Computed values

RS-DDH predicts that BaGd$_{2}$O$_{4}$ [Fd$\bar{3}$m] has a calculated widest band gap in the vicinity of the Fermi level of 5.123 eV, a calculated energy gap between occupied and unoccupied states of 5.123 eV and a highest spin moment of any atom of 6.840 μB.

B1WC gives K substituting for Rb in Rb2LiAlH6 [Fm-3m] (1 in 8) a calculated widest band gap in the vicinity of the Fermi level of 3.240 eV and a calculated energy gap between occupied and unoccupied states of 3.240 eV.